Calculations on the (100) surface of La4GeAsSe2 (P2/m) (ending in half a plane of Se over 2 La) with r2SCAN+rVV10 yield an outward displacement of the outermost Se atoms relative to the slab centre of -0.21 angstrom. With r2SCAN+rVV10, we obtain for NaCl-type CsH(111) surface (terminated by half a layer of H, with Cs beneath) an outward displacement of the outermost H atoms relative to the slab centre of -0.65 angstrom. Calculations on the (20-1) surface of Cr5Se8 (C2/m) (ending in Se over Cr, Se and Se) with DFT-r2SCAN yield an outward displacement of the outermost Se atoms relative to the slab centre of -0.02 angstrom. With r2SCAN+rVV10, we obtain for In4 P6 S18(10-1) surface (P21/c) (terminated by S (out of In2P2S6), with PS3 (out of InP2S6), InPS3 (out of InP2S6), In2P2S5 (out of In2P2S6) and InP2S6 beneath) an outward displacement of the outermost S atoms relative to the slab centre of 0.37 angstrom. Calculations on Pt1 Sn2 Sr2(20-1) surface (C2/m) (Sr-terminated, with Sr and Sn beneath) with DFT-r2SCAN yield an outward displacement of the outermost Sr atoms relative to the slab centre of -0.15 angstrom. Calculations on Ca2 Cu1(101) surface (Pnma) (Ca-terminated, with Ca and Ca beneath) with r2SCAN+rVV10 yield an outward displacement of the outermost Ca atoms relative to the slab centre of -0.11 angstrom. With DFT-r2SCAN, we obtain for Ir2 Nb5 Ti1(110) surface (P-4m2) (terminated by half a layer of TiNb, with 2 Nb beneath) an outward displacement of the outermost Ti atoms relative to the slab centre of -0.25 angstrom and an outward displacement of the outermost Nb atoms relative to the slab centre of -0.31 angstrom. Calculations on Ca1 Hg1 Pb1(10-10) surface (P63/mmc) (terminated by half a layer of Ca, with HgPb beneath) with DFT-r2SCAN yield an outward displacement of the outermost Ca atoms relative to the slab centre of -0.60 angstrom. With r2SCAN+rVV10, we obtain for the (10-11) surface of KPrS2 (R-3m) (ending in half a plane of K over S) an outward displacement of the outermost K atoms relative to the slab centre of -0.02 angstrom. With DFT-r2SCAN, we obtain for the (001) surface of FeGaAl (Pmmm) (ending in half a plane of Al over FeGa) an outward displacement of the outermost Al atoms relative to the slab centre of 0.13 angstrom. With r2SCAN+U, we obtain for Rb2Ni(H2P2O7)2·2H2O(100) surface (P-1) (O-terminated, with H beneath) an outward displacement of the outermost O atoms relative to the slab centre of 0.03 angstrom. With DFT-r2SCAN, we obtain for Mn3 S8 Ta2(100) surface (Pbam) (S-terminated, with Mn, S, S, Ta and S beneath) an outward displacement of the outermost S atoms relative to the slab centre of 0.02 angstrom.